Computed values

crystal & space group & system & functional & remark & result \\
\hline
Al$_{3}$Mo$_{2}$O$_{12}$W & #12 & - & CHGNet 0.3.0 (machine-learned potential) & - & θ$_{D}$ from elastic constants 514.3 K \\
Se$_{6}$SnVZr & #8 & freestanding sheet, 2L & rVV10 & - & energy of cleavage 0.42 J m⁻² \\
MoNb$_{3}$Ru & #15 & vanadium substituting for Mo, 1/6 substitution & PBEsol & - & near-Fermi-level density of states (DOS, window half-width ≈ 0.4 eV) 0.532 states/eV per atom \\
B$_{2}$Mn$_{2}$Y & #139 & C substituting for B (C$_{B}$), 1/10 substitution & LDA & - & near-Fermi-level density of states (DOS, window half-width ≈ 0.4 eV) 0.688 states/eV per atom; electron spin polarization in an energy window around E$_{F}$ 3.12 %; total spin moment per cell 16.02 μ_B; max. atomic spin moment m$_{s}$ 1.847 μ_B \\
GeO$_{4}$Sr$_{2}$ & #11 & neutral Sr vacancy (V$_{Sr}$) (site 1 of 2), 28 atoms per supercell & r2SCAN & - & average nearest-neighbor outward relaxation at the defect site 0.244 Å; maximum host-atom displacement 0.697 Å \\
Ga$_{5}$In$_{3}$S$_{4}$Se$_{4}$ & #6 & freestanding sheet, 2L & r2SCAN & doubtful & E$_{vac}$ − E$_{VBM}$ 5.83 eV \\
teepleite (BClH$_{4}$Na$_{2}$O$_{4}$) & - & Se substituting for Cl (Se$_{Cl}$), 1/4 substitution & PBEsol & - & total spin moment per cell 1 μ_B; max. atomic spin moment m$_{s}$ 0.429 μ_B \\
PtRh$_{4}$Ti$_{5}$ & #123 & (110) surface plane, slab thickness = 8.2 Å & PBEsol & - & work function Φ 4.40 eV \\
TiNi5 & Cmmm & (010) surface, 21.1 Å film & LDA & - & near-Fermi-level density of states (DOS, window half-width ≈ 0.2 eV) 1.093 states/eV per atom \\
tetragonal U$_2$N$_2$Te (101) surface & I4/mmm, tetragonal & 11.0-Å-thick slab & mBEEF & - & work function Φ 2.62 eV \\
O$_{4}$PtSn & - & neutral O vacancy (V$_{O}$) (next to 1 Pt and 2 Sn) in a sheet, 36 atoms per supercell & HSEsol & doubtful & E$_{vac}$ − E$_{VBM}$ 7.94 eV \\
NbTa$_{8}$ & #139 & - & TPSS & - & near-Fermi-level density of states (DOS, window half-width ≈ 0.4 eV) 1.351 states/eV per atom \\